Calculated properties

When a scandium dopant on an aluminum site (4-fold site) in ordered MgIn$_{0.5}$Al$_{1.5}$O$_{4}$ (C2/m, monoclinic) (on 1 of 6 sublattice sites) is calculated with MS0 (remark: doubtful: it includes the strain energy of another functional's geometry), the substitution energy is -0.78 eV.
When an antimony dopant on a tantalum site in AlCo$_{2}$Ta (Fm$\bar{3}$m, cubic) (on 1 of 8 sublattice sites) is calculated with DFT-r2SCAN, the substitution energy is 1.99 eV.
When Ti substituting for Sn in rock-salt SnTe (Fm-3m) (1 in 16) is calculated with DFT-HSE06 (remark: doubtful: it includes the strain energy of another functional's geometry), the substitution energy is -0.32 eV.
When a substitutional manganese dopant (12-fold site) in tungsten (Pm$\bar{3}$n, cubic) (on 1 of 32 sublattice sites) is calculated with DFT-r2SCAN (remark: doubtful: it includes the strain energy of another functional's geometry), the substitution energy is 0.44 eV.
When a tungsten dopant on a vanadium site in Heusler GaNi$_{2}$V (on 1 of 8 sublattice sites) is calculated with DFT-PBEsol, the substitution energy is 1.02 eV.
When a copper dopant on a gold site in AuRu$_{2}$Nb$_{2}$ (P4/mbm, tetragonal) (on 1 of 6 sublattice sites) is calculated with DFT-HSE06, the substitution energy is 0.75 eV.
We ran DFT-PBEsol on a tin dopant on an indium site in ordered In$_{0.25}$Ga$_{0.75}$ (P4mm, tetragonal) (on 1 of 8 sublattice sites) and found that its substitution energy is -0.05 eV.
When a gallium dopant on a mercury site (site 1 of 2) in Hg$_{6}$BeTe$_{7}$ (R3, rhombohedral) (on 1 of 12 sublattice sites) is calculated with DFT-PBEsol (remark: doubtful), the substitution energy is -0.04 eV.
We ran DFT (LDA) on Cd substituting for Ag in CaAg2Se2 (P-3m1) (1 in 12) (remark: doubtful: it includes the strain energy of another functional's geometry) and found that its substitution energy is 0.54 eV.
When a hafnium dopant on a niobium site (site 2 of 4) in MoNb$_{4}$CN$_{4}$ (P3m1, trigonal) (on 1 of 16 sublattice sites) is calculated with r²SCAN+SOC (remark: doubtful: it includes the strain energy of another functional's geometry), the substitution energy is -0.22 eV.
We ran DFT-HSE06 on a lead dopant on a silicon site (site 1 of 2) in ordered Sn$_{0.25}$Si$_{0.25}$Ge$_{0.5}$ (P$\bar{4}$m2, tetragonal) (on 1 of 8 sublattice sites) (remark: doubtful: it includes the strain energy of another functional's geometry) and found that its substitution energy is 0.54 eV.
When Hf substituting for Sc in Sc3Pd2In4 (P3) (1 in 9) is calculated with DFT-PBEsol, the substitution energy is 0.85 eV.
We ran SevenNet-0+D3(BJ) (machine-learned potential) on a nitrogen dopant on a sulfur site (site 8 of 8) in ordered Hf$_{0.5}$Zr$_{0.25}$Ti$_{0.25}$S$_{2}$ (P1, triclinic) (on 1 of 16 sublattice sites) and found that its substitution energy is 1.44 eV.
We ran DFT-r2SCAN on a silicon dopant on an arsenic site in Co$_{2}$AsO$_{4}$Cl (P2$_{1}$/m, monoclinic) (on 1 of 4 sublattice sites) and found that its substitution energy is -3.88 eV.
We ran DFT-r2SCAN on an indium dopant on a zinc site in ZnN$_{6}$ (P1, triclinic) (on 1 of 4 sublattice sites) and found that its substitution energy is 1.51 eV.
We ran PET-OMat-S (machine-learned potential) on an antimony dopant on a tellurium site (site 5 of 5) in Hf$_{3}$STe$_{5}$ (P3m1, trigonal) (on 1 of 20 sublattice sites) (remark: doubtful: it includes the strain energy of another functional's geometry) and found that its substitution energy is 1.40 eV.
We ran WC on a chlorine dopant on a sulfur site (next to 3 Al and 1 Zn) in Al$_{5}$ZnS$_{8}$ (F$\bar{4}$3m, cubic) (on 1 of 32 sublattice sites) (remark: doubtful: it includes the strain energy of another functional's geometry) and found that its substitution energy is 0.49 eV.
When a gold dopant on an iridium site in Al$_{3}$CuIr$_{2}$Hf$_{3}$ (P31m, trigonal) (on 1 of 6 sublattice sites) is calculated with DFT-HSE06 (remark: doubtful: it includes the strain energy of another functional's geometry), the substitution energy is 1.35 eV.
We ran vdW-DF-cx on a lead dopant on an aluminum site (site 1 of 3) in Al$_{4}$Au$_{3}$MgCa$_{2}$ (C222, orthorhombic) (on 1 of 12 sublattice sites) (remark: doubtful: it includes the strain energy of another functional's geometry) and found that its substitution energy is 1.23 eV.
When a tin dopant on an indium site in In$_{2}$MgSr$_{8}$ (Immm, orthorhombic) (on 1 of 6 sublattice sites) is calculated with r²SCAN+SOC (remark: doubtful: it includes the strain energy of another functional's geometry), the substitution energy is -0.57 eV.
We ran DFT (LDA) on a boron dopant on a carbon site (next to 2 Ta and 4 Ti) in Ti$_{3}$TaC$_{4}$ (Pm$\bar{3}$m, cubic) (on 1 of 16 sublattice sites) (remark: doubtful: it includes the strain energy of another functional's geometry) and found that its substitution energy is 0.70 eV.
We ran r²SCAN+SOC on Cu substituting for Mg (11-fold site) in Mg9Si5 (P63/m) (1 in 18) (remark: doubtful: it includes the strain energy of another functional's geometry) and found that its substitution energy is 0.97 eV.
We ran PET-OMAD-S (machine-learned potential) on a cadmium dopant on a lithium site in CuLi$_{2}$As (P$\bar{3}$m1, trigonal) (on 1 of 36 sublattice sites) and found that its substitution energy is 1.37 eV.
When a gallium dopant on an aluminum site (4-fold site) in Al$_{4}$PdSi (R$\bar{3}$m, rhombohedral) (on 1 of 16 sublattice sites) is calculated with PET-OMat-S (machine-learned potential), the substitution energy is 0.12 eV.